Sc2FeRu3C2P2 (Cm) | DFT (r2SCAN) | ΔEf -0.67 eV/atom
Pt₂Ni₃Cu₅ (P6̄m2) | DFT (PBEsol) | ΔEf 0.02 eV/atom